Computed values

| formula | symmetry | method | bulk modulus [GPa] |
|---|---|---|---|
| Ca1 Ga2 Li2 Sc1 | No. 164 | PBEsol | 42 |